DFT results

According to r2SCAN, the (10-12) surface of hexagonal Sr3CrS5 (P63/mcm) has a specific surface energy of 0.6 J m⁻².
At the r2SCAN level, the (10-10) surface of hexagonal Zr2BSb (P63/mmc) (remark: perhaps lowered by a distortion) shows a specific surface energy of 1.4 J m⁻².
At the r2SCAN level, the (001) surface of tetragonal zinc silicon phosphide (P-4m2) shows a specific surface energy of 1.0 J m⁻².
According to r2SCAN, the (0001) surface of trigonal Rh2Au (P-3m1) has a specific surface energy of 1.4 J m⁻².
According to r2SCAN, the (001) surface of orthorhombic GdRu2Al10 (Cmcm) has a specific surface energy of 1.4 J m⁻².
According to r2SCAN, the (11-21) surface of Hf3Zr (P63/mmc) has a specific surface energy of 2.1 J m⁻².
According to r2SCAN, the (01-11) surface of trigonal Ni2In3 (P-3m1) (NSP calculation) has a specific surface energy of 1.1 J m⁻².
According to r2SCAN, the (31-1) surface of monoclinic Cu2ZnSnTe2Se2 (C2) has a specific surface energy of 0.4 J m⁻².
At the r2SCAN level, the (221) surface of A15 trichromium silicide shows a specific surface energy of 2.5 J m⁻².
At the r2SCAN level, the (20-1) surface of monoclinic Sc2RuSi2 (C2/m) shows a specific surface energy of 1.3 J m⁻².
According to r2SCAN, the (001) surface of tetragonal AgGa3P2Se2 (P-4m2) (remark: may be polar) has a specific surface energy of 1.0 J m⁻².
At the r2SCAN level, the (015) surface of orthorhombic Li4Sn3 (Immm) shows a specific surface energy of 0.6 J m⁻².
According to r2SCAN, the (210) surface of ZrTiW4 (F-43m) has a specific surface energy of 3.2 J m⁻².
According to r2SCAN, the (112) surface of ZrTaSb (Pnma) has a specific surface energy of 1.6 J m⁻².
According to r2SCAN, the (101) surface of orthorhombic YRhGa (Pnma) has a specific surface energy of 1.3 J m⁻².
At the r2SCAN level, the (10-12) surface of trigonal Zr2TiC3 (P-3m1) shows a specific surface energy of 1.7 J m⁻².
According to r2SCAN, the (112) surface of tetragonal LaCu2Ge2 (I4/mmm) has a specific surface energy of 1.2 J m⁻².
At the r2SCAN level, the (331) surface of cubic TcNi7 (Fm-3m) shows a specific surface energy of 2.4 J m⁻².
At the r2SCAN+rVV10 level, the (110) surface of monoclinic Cu2SiSe3 (Cc) shows a specific surface energy of 0.5 J m⁻².
At the PBEsol level, the (2-1-12) surface of trigonal SrGeTeO6 (P312) shows a specific surface energy of 1.0 J m⁻².
According to r2SCAN, the (111) surface of orthorhombic Tc2Co (Cmcm) has a specific surface energy of 2.9 J m⁻².
At the r2SCAN+rVV10 level, the (10-14) surface of rhombohedral Sn4GeTe4Se (R3m) shows a specific surface energy of 0.4 J m⁻².
According to r2SCAN, the (001) surface of Sr4CaSi3 (I4/mcm) has a specific surface energy of 0.8 J m⁻².
According to r2SCAN, the (100) surface of monoclinic aluminum telluride (Cc) (remark: may be polar) has a specific surface energy of 0.4 J m⁻².